monoclinic Zr4N5 [C2/m], interstitial He | r²SCAN | binding energy of one added He atom -0.68 eV | volume that one added He atom takes up 1.6 Å³ | change of the cell's net moment with one He atom added 0.00 μB